Computed values

* reduced-density amorphous InGaZnO₄ (ρ = 5.53 g cm⁻³), Zn atom (bonded to 4 O at 1.91 to 2.06 Å), quenched, defect-free, sample ID 6: r²SCAN with semicore states (remark: such values missed their lab check; a learned potential made the glass) ⁶⁷Zn quadrupole coupling constant (C_Q) -24.5 MHz